Computed values

crystal, system, theory, remark, C_Q (e²qQ/h) of ¹⁷O [MHz]
amorphous InGaZnO₄ with a low mass density of 5.24 g cm⁻³, "O atom (bonded to 3 In; 3.31 Å from the defect) at interstitial H (charge -1; as a hydroxyl; nearest metals Ga at 2.5 Å, In at 2.6 Å, In at 2.9 Å, Ga at 2.9 Å and In at 3.0 Å)", HSE06 on r2SCAN geometries, "such values missed their lab check; a learned potential made the glass; metals trap two of the electrons, and in HSE06 such forms are almost never as stable as charge +1; includes a lasting rearrangement of the glass", 6.18